Simulation summary

1. orthorhombic antimony selenide (Pnma), Sn substitutional on Se (SnSe), at the 4c position, 3 × Sb at ⟨d⟩ = 2.87 Å, Δμ = 0 for every species exchanged, relative to its elemental phase: HSE (remark: a lower state may be missing; not checked against measurements) formation energy with Fermi level at valence band top (charge -2) 3.63 eV